Calculated properties

Compound & Space group & Case & Method & Remark & top zone-centre optical mode [cm^-1] \\
\hline
C1 Ge3 Ti4 & No. 215 & - & DFT (LDA) & without LO-TO splitting & 626 \\
Al1 As1 Ga1 N1 & No. 156 & - & PET-OMAD-S (machine-learned potential) & without LO-TO splitting & 508 \\
L10 NiCu & - & -2.4% isotropic strain within the (001) plane & PET-OMat-S (machine-learned potential) & without LO-TO splitting & 281 \\
CoNiAl2 & P4/mmm & +2.4% biaxial strain in the (100) plane & DFT-PBEsol & without LO-TO splitting & 362 \\
Cd1 Hg1 S2 & No. 160 & uniaxial strain ∥ [11-20]: +0.5% & WC & without LO-TO splitting & 310 \\
Mg1 O6 Si2 Zn1 & No. 15 & - & SevenNet-0 (machine-learned potential) & without LO-TO splitting & 1068 \\
C1 N1 Zr2 & No. 123 & +1.5% isotropic strain within the (100) plane & DFT-PBEsol & without LO-TO splitting & 517 \\
Ge1 N8 Si5 & No. 166 & -3% isotropic strain within the (0001) plane & DFT-PBEsol & without LO-TO splitting & 1007 \\
Pt1 S4 Ta1 & - & sheet & PET-MAD-S 1.6 (machine-learned potential) & without LO-TO splitting & 334 \\
Al2 Ga3 P5 & No. 160 & - & PET-OMat-S (machine-learned potential) & without LO-TO splitting & 455 \\
strontium aluminum niobate & No. 123 & - & DFT-PBEsol & without LO-TO splitting & 757 \\
gallium(II) telluride & - & sheet, using the GaSe cell parameters & MACE-MPA-0 (machine-learned potential) & without LO-TO splitting & 274 \\